Formula	Space group	System	Theory	Result
tetragonal BaSrZnWO₆	I-4, No. 82	spin polarization neglected	HSE06	enthalpy of formation -2.49 eV per atom
K2CdSnO4	C2	-	a fit to the RPA's screening (on r2SCAN's bands)	range-separation parameter μ 1.33 Å⁻¹
Sc32O8N24H	Fmm2	no spin	r²SCAN	mean atomic volume 11.1 Å³ per atom
orthorhombic Pb₁₅BeZr₁₆O₄₈	Imm2, No. 44	-	r²SCAN	mean atomic volume 14.4 Å³ per atom
tetragonal SrLa₂Ta₂N₆	I4/mmm, No. 139	(105) face	r²SCAN	surface energy σ 1.09 J/m²
HfNb3C4	C2/m	-	r²SCAN	enthalpy of formation -0.76 eV per atom
HgPo	Fm-3m	-	r2SCAN+rVV10	bulk modulus 54 GPa
monoclinic Zr₂NiGa₃	Cm, No. 8	(20-1) face	the study of adsorption in HSE06+D4 (starting from r2SCAN's structures)	E_ads(H) from HSE06+D4 -0.64 eV; E_ads(N) from HSE06+D4 -1.80 eV; HSE06+D4 adsorption energy difference (H minus N) 1.16 eV